DFT results

La4Sn2Sb (I-42d, #122) | r2SCAN meta-GGA | La 5d orbital occupancy per atom 2.0 | barycentre of the filled part of the La 5d band referenced to the Fermi energy -1.97 eV | La 4f orbital occupancy per atom 0.1 | barycentre of the filled part of the La 4f band referenced to the Fermi energy -1.43 eV | Sn 5s orbital occupancy per atom 1.4 | barycentre of the filled part of the Sn 5s band referenced to the Fermi energy -7.00 eV
CeNiScSe3 (Cmcm, #63) | r2SCAN meta-GGA | Ce 5d orbital occupancy per atom 1.9 | Ce 4f orbital occupancy per atom 1.3 | barycentre of the filled part of the Ce 4f band referenced to the Fermi energy -0.66 eV | Ni 3d orbital occupancy per atom 9.0 | barycentre of the filled part of the Ni 3d band referenced to the Fermi energy -1.50 eV | Sc 3d orbital occupancy per atom 1.8
Sr5Pd2In (I4/mcm, #140) | r2SCAN meta-GGA | Pd 4d orbital occupancy per atom 9.7 | barycentre of the filled part of the Pd 4d band referenced to the Fermi energy -2.71 eV | In 5s orbital occupancy per atom 1.7 | barycentre of the filled part of the In 5s band referenced to the Fermi energy -5.08 eV | In 5p orbital occupancy per atom 3.5 | barycentre of the filled part of the In 5p band referenced to the Fermi energy -0.86 eV
Sc2MgGeC (P4/mmm) | r2SCAN meta-GGA | C 2p orbital occupancy per atom 3.8 | barycentre of the filled part of the C 2p band referenced to the Fermi energy -2.56 eV
NaCa2PuF8 (I4/mmm, #139) | r2SCAN+U | Pu 6d orbital occupancy per atom 0.9 | occupied Pu 6d band centre relative to the VBM -6.27 eV | Pu 5f orbital occupancy per atom 5.2 | occupied Pu 5f band centre relative to the VBM -0.59 eV | F 2p orbital occupancy per atom 5.7 | occupied F 2p band centre relative to the VBM -5.46 eV
Cs3AgPb4 (Pmmn, #59) | r2SCAN meta-GGA | Pb 6p orbital occupancy per atom 2.8 | occupied Pb 6p band centre relative to the VBM -1.31 eV
Li3NpS4 (P2/c, #13) | r2SCAN meta-GGA | Np 6d orbital occupancy per atom 2.7 | Np 5f orbital occupancy per atom 3.9 | occupied Np 5f band centre relative to the VBM -1.25 eV | S 3p orbital occupancy per atom 4.7 | occupied S 3p band centre relative to the VBM -2.16 eV
Bi3BO6 (Pnma) | r2SCAN meta-GGA | Bi 6s orbital occupancy per atom 1.8 | occupied Bi 6s band centre relative to the VBM -8.69 eV | Bi 6p orbital occupancy per atom 1.4 | occupied Bi 6p band centre relative to the VBM -4.10 eV | B 2p orbital occupancy per atom 1.0 | occupied B 2p band centre relative to the VBM -5.55 eV
RbInUCl6 (P-31c, #163) | r2SCAN+U | U 5f orbital occupancy per atom 2.7 | occupied U 5f band centre relative to the VBM -1.00 eV | Cl 3p orbital occupancy per atom 5.4 | occupied Cl 3p band centre relative to the VBM -2.67 eV
MgAgGa2 (C2/c, #15) | r2SCAN meta-GGA | Ag 4d orbital occupancy per atom 9.8 | barycentre of the filled part of the Ag 4d band referenced to the Fermi energy -5.77 eV | Ga 4s orbital occupancy per atom 1.3 | barycentre of the filled part of the Ga 4s band referenced to the Fermi energy -6.19 eV | Ga 4p orbital occupancy per atom 2.4 | barycentre of the filled part of the Ga 4p band referenced to the Fermi energy -3.59 eV
C8H5NOS2 (Pna21, #33) | r2SCAN+rVV10 | N 2p orbital occupancy per atom 3.6 | occupied N 2p band centre relative to the VBM -3.69 eV | S 3p orbital occupancy per atom 3.8 | occupied S 3p band centre relative to the VBM -3.47 eV
YbPdSn2 (Cmcm, #63) | r2SCAN meta-GGA | Sn 5s orbital occupancy per atom 1.3 | barycentre of the filled part of the Sn 5s band referenced to the Fermi energy -7.62 eV | Sn 5p orbital occupancy per atom 2.6 | barycentre of the filled part of the Sn 5p band referenced to the Fermi energy -3.19 eV
TlSr2Nb3O10 (P4/mmm, #123) | r2SCAN meta-GGA | Tl 6s orbital occupancy per atom 1.9 | occupied Tl 6s band centre relative to the VBM -2.89 eV | Tl 6p orbital occupancy per atom 0.4 | occupied Tl 6p band centre relative to the VBM -2.78 eV | Nb 4d orbital occupancy per atom 2.6 | occupied Nb 4d band centre relative to the VBM -3.59 eV
C10H20F2N2O2Si2 (P21/c, #14) | r2SCAN+rVV10 | N 2p orbital occupancy per atom 3.1 | occupied N 2p band centre relative to the VBM -4.52 eV | H 1s orbital occupancy per atom 0.7 | occupied H 1s band centre relative to the VBM -5.00 eV | Si 3p orbital occupancy per atom 1.5 | occupied Si 3p band centre relative to the VBM -4.16 eV
LaMnTeO6 (C2/c, #15) | r2SCAN+U | Te 5s orbital occupancy per atom 0.7 | occupied Te 5s band centre relative to the VBM -10.26 eV | Te 5p orbital occupancy per atom 1.2 | occupied Te 5p band centre relative to the VBM -6.48 eV | O 2p orbital occupancy per atom 5.0 | occupied O 2p band centre relative to the VBM -3.60 eV
C5H12BaCl2O11P2 (C2/m, #12) | r2SCAN+rVV10 | Ba 5p orbital occupancy per atom 6.0 | occupied Ba 5p band centre relative to the VBM -9.49 eV | H 1s orbital occupancy per atom 0.5 | occupied H 1s band centre relative to the VBM -5.08 eV | C 2p orbital occupancy per atom 2.6 | occupied C 2p band centre relative to the VBM -4.84 eV
La2In (P-6m2, #187) | r2SCAN meta-GGA | In 5p orbital occupancy per atom 2.2 | barycentre of the filled part of the In 5p band referenced to the Fermi energy -1.09 eV
ScMo2O7F (P2/c, #13) | r2SCAN meta-GGA | F 2p orbital occupancy per atom 5.6 | occupied F 2p band centre relative to the VBM -3.32 eV
Ba3Ni4As4 (Pmmm, #47) | r2SCAN meta-GGA | As 4p orbital occupancy per atom 4.2 | barycentre of the filled part of the As 4p band referenced to the Fermi energy -3.05 eV
AgRhF6 (P-1) | r2SCAN meta-GGA | Ag 4d orbital occupancy per atom 9.4 | occupied Ag 4d band centre relative to the VBM -2.34 eV | Rh 4d orbital occupancy per atom 6.6 | occupied Rh 4d band centre relative to the VBM -3.71 eV | F 2p orbital occupancy per atom 5.5 | occupied F 2p band centre relative to the VBM -3.99 eV
Ni8Ge2P (Immm, #71) | r2SCAN meta-GGA | P 3p orbital occupancy per atom 3.8 | barycentre of the filled part of the P 3p band referenced to the Fermi energy -5.92 eV
SeOF2 (Pca21) | r2SCAN+rVV10 | Se 4p orbital occupancy per atom 1.9 | occupied Se 4p band centre relative to the VBM -4.91 eV | O 2p orbital occupancy per atom 4.8 | occupied O 2p band centre relative to the VBM -2.11 eV | F 2p orbital occupancy per atom 5.5 | occupied F 2p band centre relative to the VBM -3.71 eV
hcp iridium | r2SCAN meta-GGA | Ir 5d orbital occupancy per atom 7.8 | barycentre of the filled part of the Ir 5d band referenced to the Fermi energy -4.14 eV
olivine-type Mg2SiSe4 | r2SCAN meta-GGA | Si 3p orbital occupancy per atom 2.3 | Se 4p orbital occupancy per atom 4.9 | occupied Se 4p band centre relative to the VBM -2.12 eV
ScGeSbO6 (P42nm, #102) | r2SCAN meta-GGA | Sb 5s orbital occupancy per atom 0.7 | occupied Sb 5s band centre relative to the VBM -8.55 eV | Sb 5p orbital occupancy per atom 1.1 | occupied Sb 5p band centre relative to the VBM -5.05 eV | O 2p orbital occupancy per atom 5.0 | occupied O 2p band centre relative to the VBM -2.81 eV
C15H12AgN3O3S (P-1, #2) | r2SCAN+rVV10 | N 2p orbital occupancy per atom 3.0 | occupied N 2p band centre relative to the VBM -5.75 eV | H 1s orbital occupancy per atom 0.7 | occupied H 1s band centre relative to the VBM -6.38 eV | S 3p orbital occupancy per atom 3.8 | occupied S 3p band centre relative to the VBM -3.13 eV
Fr8Sb2Te (Immm, #71) | r2SCAN+rVV10 | Te 5p orbital occupancy per atom 5.3 | occupied Te 5p band centre relative to the VBM -1.86 eV
K2As2Se3S (P1, #1) | r2SCAN+rVV10 | K 3p orbital occupancy per atom 6.0 | occupied K 3p band centre relative to the VBM -13.15 eV | As 4s orbital occupancy per atom 1.8 | occupied As 4s band centre relative to the VBM -10.20 eV | As 4p orbital occupancy per atom 2.8 | Se 4p orbital occupancy per atom 4.6
YBi7Ti6O24 (P1, #1) | r2SCAN meta-GGA | Ti 3d orbital occupancy per atom 2.0 | occupied Ti 3d band centre relative to the VBM -3.34 eV | O 2p orbital occupancy per atom 4.9 | occupied O 2p band centre relative to the VBM -2.64 eV
Ba2TiO3(TeO3) (R3) | r2SCAN meta-GGA | Te 5p orbital occupancy per atom 1.8 | occupied Te 5p band centre relative to the VBM -5.70 eV | O 2p orbital occupancy per atom 5.1 | occupied O 2p band centre relative to the VBM -3.20 eV
LaAuIn5 (P4/mmm, #123) | r2SCAN meta-GGA | In 5s orbital occupancy per atom 1.2 | barycentre of the filled part of the In 5s band referenced to the Fermi energy -5.49 eV | In 5p orbital occupancy per atom 1.9 | barycentre of the filled part of the In 5p band referenced to the Fermi energy -3.20 eV
Y3Co2In3 (C2/m) | r2SCAN meta-GGA | In 5p orbital occupancy per atom 2.4 | barycentre of the filled part of the In 5p band referenced to the Fermi energy -2.39 eV